First-principles data

Crystal, Space group, Case, Method, d(As–O) for the 4th closest O atom among the neighbours of As and of its initial site [Å], As–O bond-stretching force constant (4th closest O atom among the neighbours of As and of its original site) [eV/Å²], Minimum arsenic–hafnium separation within the combined coordination environment of As and its starting site [Å], Stretching constant k(As–Hf) for the nearest Hf among atoms neighboring As or its starting site [eV/Å²], As–Hf distance for the 2nd nearest Hf atom among the neighbors of As and of its initial site [Å], k_stretch(As–Hf) for the 2nd nearest Hf neighbouring As or its starting site [eV/Å²]
monoclinic HfO2, "P21/c, monoclinic", "arsenic-for-oxygen substitution, As relaxed away from the three-coordinate oxygen site, resembling a vacancy–interstitial complex, +5 charge state", HSE06, 2.06, 0.3, 2.65, 10.5, 3.12, 4.6